DFT results

GaOSc2Zr in P4/mmm, No. 123; WC; volume per atom 16.2 Å³/atom
In2Mg in Cmmm, No. 65; r²SCAN+D3(BJ); average DOS within approximately ±0.2 eV of the Fermi level 0.371 states/eV per atom